HfAu2 (I4/mmm): theory against experiment

Lattice constant c: calculated: r2SCAN meta-GGA 8.713 Å; r2SCAN+D3 8.693 Å; vdW-DF3-opt2 8.716 Å; AM05 8.665 Å; GGA-PBE 8.787 Å; revPBE+D3 8.704 Å; PBE0 8.717 Å; DFT-LDA 8.589 Å; HSE06 hybrid DFT 8.539 Å; r2SCAN+rVV10 8.696 Å; GGA-PBEsol 8.657 Å; LAK 8.887 Å; HSE06+D3 8.642 Å; vdW-DF2 9.021 Å | expt.: 8.663 Å (MoSi2 type)
Lattice constant a: calculated: DFT-LDA 3.498 Å; r2SCAN0 3.538 Å; SCAN 3.533 Å; revPBE 3.599 Å; HSE06+D3 3.495 Å; BLYP 3.663 Å; MS2 3.515 Å; GGA-PBEsol 3.519 Å; PBE0 3.555 Å; GGA-PBE 3.578 Å; r2SCAN meta-GGA 3.552 Å; AM05 3.515 Å; HSE06 hybrid DFT 3.551 Å; r2SCAN+D4 3.542 Å | expt.: 3.52 Å (MoSi2 type); 3.527 Å (MoSi2 type)